* Ti5Ga3 (C2/c), neutral Ti vacancy (6-fold site), 32-atom cell: r²SCAN density of states N(E) averaged over approximately E_F ± 0.4 eV 0.661 states/eV per atom, spin polarization near the Fermi level -1.28 %, net μ_spin per cell 16.27 μB, largest local magnetic moment (spin contribution) 0.835 μB